Formula & Case & Functional & Remark & Result \\
\hline
(0001)-oriented β-Si$_3$N$_4$ covered by OH and NH species at respective areal densities of 6.0 and 6.0 per nm² & etch step (*N)2(*NH)Si(OH) + HF(g) + NH3(g) → (*N)2SiF(OH)···*NH2 + NH3(g) (HF adding across the Si-N back bond (to *NH), with NH3 as the proton's relay), periodic slab with a lateral area of 1.50 nm² & r2SCAN+rVV10 & not checked against measurements; a proton is already shared or passed in the adsorbed state; the surface is metastable, as it has a lower form & co-adsorption energy of both molecules before reaction (negative if bound) -1.58 eV \\
α-cristobalite SiO$_2$(101) with a surface Cl concentration of 4.9 × 10¹⁴ atoms/cm² & etch step (*O)3SiCl + HF(g) + HF(g) → (*O)2SiClF + *OH + HF(g) (HF breaking the Si-O back bond, with a second HF as the proton's relay), periodic slab with a lateral area of 1.63 nm² & r2SCAN+rVV10 & not checked against measurements & co-adsorption energy of both molecules before reaction (negative if bound) -0.68 eV; reaction energy (from the separated reactants to the separated products) 0.48 eV; reaction energy (from the separated reactants to the separated products, at the best site found) -0.40 eV; reaction energy (from the separated reactants to the adsorbed products, before desorption) 0.27 eV \\